First-principles data

When Lu2Co15Ru2 (P63/mmc) is calculated with r2SCAN, the maximum atomic magnetic moment μ_max is 1.95 Bohr magnetons, the saturation magnetisation μ_0M_s is 1.37 T, the unsigned degree of spin polarisation at EF is 60 % and the lowest energy among non-FM spin configurations, referenced to FM is 166 meV per magnetic atom. We ran r2SCAN on MnAl₂VTeSe₄ (Pm, No. 6) and found that its formation energy per atom is -0.89 eV/atom. We ran r²SCAN+rVV10 on ruthenium trioxide (Ama2, No. 40) and found that its atomic volume is 14.0 Å^3/atom. We ran r2SCAN on Au₂RuO₃ (P6/mmm, No. 191) and found that its ρ_calc is 10.30 g/cc, its energy relative to competing phases is 201 meV per atom, its E_coh per atom is 4.05 eV/atom and its density of states at the Fermi energy is 0.55 per eV per atom. When SrV₃Si₂ (C2/m, No. 12) is calculated with r2SCAN, the calculated energy gap is 0.00 eV. We ran derived from G0W0@HSE06 on PbMgCd4O2(OH)6F4 (Pm) (start: HSE06) and found that its G₀W₀ quasiparticle gap opening relative to HSE06 is 1.35 eV. When Ti₁₅Mn₈Co₈Ga (I4mm, No. 107) is calculated with r2SCAN, the formation energy per atom is -0.28 eV/atom. When BiHg3SeS3Br (P213) is calculated with r²SCAN+rVV10, the total magnetic moment per atom is 0.00 μB/atom. When the (201) surface of Mn3FeTiN4 (Cmm2) is calculated with r2SCAN (remark: may be polar), the surface energy σ is 1.31 J/m2. We ran r2SCAN on Ba₇Gd₆NiTe₁₂ (R3̄, No. 148) and found that its total magnetic moment per atom is 0.00 μB/atom. When VCoSi (Pnma) is calculated with r2SCAN, the formation energy per atom is -0.55 eV/atom. We ran r2SCAN on Be5SiB2C (I-4m2) and found that its bulk modulus B0 is 175 GPa. We ran r2SCAN on SrW₂O₇ (P4/mmm, No. 123) and found that its total magnetic moment per atom is 0.00 μB/atom. We ran PBEsol+U+V (U and V by linear response) on LiCuMn₃Te₄ (Pna2₁, No. 33) (element: Mn) and found that its maximum local magnetic moment (PBEsol+U+V) is 4.62 Bohr magnetons. We ran r2SCAN on Cu2VO5 (P-1) and found that its maximum atomic magnetic moment μ_max is 0.95 Bohr magnetons, its saturation magnetisation μ_0M_s is 0.26 T and its lowest energy among non-FM spin configurations, referenced to FM is -16 meV per magnetic atom. When AuAl₅Si₄ (Cmcm, No. 63) is calculated with r2SCAN, the atomic volume is 18.6 Å^3/atom. When Ni₃Bi₂S₂ (C2/m, No. 12) is calculated with r2SCAN, the shear modulus of elasticity is 20 GPa and the Young's modulus E is 54 GPa. We ran r²SCAN+rVV10 on La₄AsO₂ (P1, No. 1) (remark: the magnetic order is undecided) and found that its maximum atomic magnetic moment μ_max is 0.30 Bohr magnetons, its saturation magnetisation μ_0M_s is 0.02 T and its unsigned degree of spin polarisation at EF is 4 %. We ran r2SCAN on CaRu₂Se₅ (P1̄, No. 2) and found that its atomic volume is 20.4 Å^3/atom. When ZrNO₄ (P1̄, No. 2) is calculated with r²SCAN+rVV10, the total magnetic moment per atom is 0.00 μB/atom. We ran r²SCAN+rVV10 on carbon suboxide (I4̄m2, No. 119) (no spin) and found that its formation energy per atom is -0.27 eV/atom. We ran r2SCAN on a (100)-oriented ScTaCo₆ surface (Fm3̄m, No. 225) and found that its surface energy σ is 2.14 J/m2. When Ti4MoN4 (I4/m) is calculated with PBEsol+DMFT at 600 K with a fixed double counting, the DMFT magnetic-ion character of the band-edge states (lesser of the two edge values, 0 if there is no gap or a broad band defines it) is 0.00 %. When Y₂AgCuO₄ (P6̄m2, No. 187) is calculated with r²SCAN+rVV10, the formation energy per atom is -2.56 eV/atom.